Calculated properties

Formula; Case; Method; Remark; ΔEFS of a substitutional solute, bulk IrAl site to IrAl fracture surface (negative if bound) [eV]
P substituting for Al at the coincidence interface of IrAl(110) with Ta-terminated WC-type TaN(0001); one solute atom per 1.14 nm², matched at 9:16 surface cells, rotated by 5.9°, TaN strained by -0.4% and -4.2%; r2SCAN meta-GGA; "not checked against measurements; an idealized interface, with no sites tried inside the TaN; the host has moments that may be an artifact; the conductor would break within itself first"; -2.98